Computed values

When Ta substituting for Si at the interstitial-type Frank partial in Si (space group Fd$\bar{3}$m) (Burgers vector 1/3⟨111⟩, line along ⟨110⟩, fault plane (111), core structure: 5/7 ring, with every atom fourfold, one defect per 15.4 Å of line) is calculated with dielectric-dependent r²SCAN hybrid on r²SCAN geometries (remark: the same calculation in r2SCAN missed its lab check), the dislocation binding energy of the defect with charge 0, positive if attractive is 2.14 eV. We ran HSE06 + one-dimensional multiphonon theory on O$_{i}$ in cubic Y$_{2}$O$_{3}$ (spin magnetic moments of 1 and 0 μB in charge states -1 and -2, respectively) (remark: one charge is never the lowest (negative U); the host also self-traps holes; from an extrapolated curve; near or past the s-wave limit, so it only shows fast capture; depends on where the coupling is taken; such values missed their lab check badly, and real capture can be far faster) and found that its direct multiphonon-emission cross section for valence-band hole capture at 300 K, q = -2 is 2e-13 cm², its direct multiphonon-emission cross section for valence-band hole capture at 150 K, q = -2 is 3e-13 cm², its direct multiphonon-emission cross section for valence-band hole capture at 450 K, q = -2 is 1.7e-13 cm², its C$_{p}$ (300 K, direct multiphonon capture, defect charge q = -2 before capture) is 1.4e-06 cm³/s and its apparent activation energy E$_{σ}$ for hole capture at charge -2, from the cross-section near 300 K is -0.01 eV. We ran HSE06 on r²SCAN geometries on a Ga atom (bonded to 4 O at 1.83 to 1.88 Å) in a-GaZnO (Ga:Zn = 2:1) (quenched sample no. 7, free of defects) (remark: such values missed their lab check; a learned potential made the glass) and found that its ⁷¹Ga quadrupole coupling constant (C_Q) is 11.5 MHz. We ran r²SCAN+rVV10 on HfI4 adsorbed on bare cubic TaN(100), distorted (coverage 0.65 per nm², intact) (remark: this method missed its lab check; distant slab atoms move, so it may depend on the cell's size; the thin slab distorts; the surface is metastable, as it has a lower form) and found that its adsorption energy (negative if bound) is -4.54 eV. We ran PBE0-D3(BJ) on a saddle from the learned potential OrbMol-v2 on the bimolecular gas-phase addition step HCOOH + WOF$_{4}$ → W(HCOO)(OH)F$_{4}$ (remark: not checked against measurements; DFT didn't confirm this saddle) and found that its singlet transition-state energy without ZPE relative to the free reactants is 8.6 kJ/mol. When the reaction Ru(cod)(CO)3* + O* → Ru(cod)(CO)2* + CO2* on Ru(0001) precovered with 7.5 O per nm² (1.59 nm² cell, cod: 1,5-cyclooctadiene) is calculated with harmonic transition-state theory on r²SCAN+rVV10//rev-vdW-DF2 (remark: the same calculation in rev-vdW-DF2 missed its lab check on clean surfaces' barriers; a ligand is bound by another atom than usual; the barrier may be too low, as DFT didn't follow the whole path; DFT didn't follow the whole path; may be too fast, as any rise to the separated fragments isn't counted), the log10 of the forward rate coefficient in s⁻¹ per surface site at 200 °C, for unit coverages of the reactants is -7.1, the log10 of the forward rate coefficient in s⁻¹ per surface site at 300 °C, for unit coverages of the reactants is -3.4 and the log10 of the forward rate coefficient in s⁻¹ per surface site at 400 °C, for unit coverages of the reactants is -0.9. We ran rev-vdW-DF2 on the reaction CH3N(CH2)CHC(CH2)O* → CH3N(CH)CHC(CH2)O* + H* on Ni/Si-terminated NiSi(010) (axes b < a < c) and found that its breaking C-H bond distance at the TS is 1.61 Å, its ν$_{imag}$ of the transition state (magnitude, slab frozen) is 898 cm⁻¹, its net charge on the adsorbate at the saddle point (Bader partitioning) is -2.18 e and its ZPE correction to the forward barrier is -0.20 eV. We ran HSE06 on an Al vacancy near the interface of pseudomorphic Al0.25Ga0.75N on GaN(0001) (6.1 Å into the Al0.25Ga0.75N from interface 2, the N face, (000-1), of GaN against Al0.25Ga0.75N, at a site bonded to 4 N) (remark: one site in one model; the defect moves or rebonds away from this site; a broken-symmetry spin state; this method missed its lab check) and found that its spacing of the (q/q−1) and (q+1/q) charge transition levels, U_eff = ε(q/q−1) − ε(q+1/q), at q = +2 is 0.02 eV and its spacing of the (q/q−1) and (q+1/q) charge transition levels, U_eff = ε(q/q−1) − ε(q+1/q), at q = +1 is -0.30 eV. When Cl$_{i}$ in W$_{2}$C (space group P$\bar{3}$1m) (HCl and H$_{2}$ partial pressures of 1 bar each, compound formation neglected) is calculated with r²SCAN+rVV10 on rescaled r²SCAN geometries (remark: not checked against measurements), the log10 of the chlorine solubility (atoms per host atom) at 100 °C is -87.9, the log10 of the chlorine solubility (atoms per host atom) at 400 °C is -51.4 and the log10 of the chlorine solubility (atoms per host atom) at 800 °C is -34.4. We ran r²SCAN-D4/SMD//B3LYP-D4 on W–O bond cleavage in WO$_{2}$(OH)-OWO$_{2}$OH (a cluster model of WO$_{3}$) by H$_{3}$PO$_{4}$ in aqueous solution (with 2 more explicit water molecules and 1 mol dm⁻³ etchant, entering group attaches to the metal first, not the most favourable route found) (remark: this method missed its lab check; rough, as a constrained structure stands in for a saddle; the metal has fewer neighbors than in many solids, so may react far more easily than its film; the metal may hold too few waters; ωB97M-V's barriers on metals are below measured ones; forms with a further bridge, which can be much lower, were left out) and found that its effective activation Gibbs energy at 25 °C (maximum rise above the lowest preceding minimum, reactants included) is 42.2 kJ/mol. When tetragonal Hf$_{0.5}$Zr$_{0.5}$O$_{2}$ (P42/nmc) with cation sites 3.12% occupied by Mg and O sites 1.56% vacant for compensation and 1.56% vacant uncompensated (cell and ions relaxed to zero stress, single Zr$_{16}$Hf$_{15}$MgO$_{62}$ SQS cell) is calculated with r²SCAN+rVV10 (remark: the atoms moved further after the cell was relaxed, which leaves some stress), the effective coordination number around O is 3.3 and the mean bond length at O sites is 2.139 Å. We ran PBEsol on r²SCAN geometries on Li$_{Ti}$ in TiSi$_{2}$ (space group Cmcm) (chemical potentials bounded by the elemental phases or spontaneous vacancy formation, competing compounds not considered) (remark: not checked against measurements) and found that its Li impurity formation energy in the Ti-rich limit, referenced to bulk Li is 2.27 eV and its Li impurity formation energy in the Si-rich limit, referenced to bulk Li is 0.26 eV.